DFT results

Compound & Theory & Remark & Result \\
\hline
the gas-phase dissociation SiF(OH)⁺ → SiF⁺ + OH & ωB97M-V//ωB97X-D3(BJ) & not checked against measurements & fragmentation energy at 0 K 2.80 eV \\
gas-phase dissociative electron attachment e⁻ + InMe2(PH3) → InMe(PH3)⁻ + CH3 & PBE0-D3(BJ)//ωB97X-D3(BJ) & not checked against measurements & thermochemical threshold E_th(0 K) 1.06 eV \\